First-principles data

Rh2In2Sn (space group P-3m1, no. 164); mBEEF; ΔHf: -0.5 eV per atom
RhAsSe (space group P213, no. 198); r²SCAN+SOC; ΔHf: -0.7 eV per atom
TiVSn2O8 (space group Immm, no. 71); GGA-PBEsol; ΔHf: -2.2 eV per atom
SrAgZn2Al (space group Imm2, no. 44); LDA; ΔHf: -0.2 eV per atom
Pb4GeSn3 (space group P-43m); HSE06; ΔHf: 0.2 eV per atom
NaScMnCl6 (space group P312); MACE-MPA-0 (machine-learned potential) (remark: doubtful: it relaxed to a cell whose proportions differ from the given one's by over 8%); ΔHf: -1.8 eV per atom
Zn3HgSSeTe2 (space group Cm); AM05; ΔHf: -0.4 eV per atom
Sc3CuAl3Si2 (space group P-62m, no. 189); MACE-MPA-0 (machine-learned potential); ΔHf: -0.6 eV per atom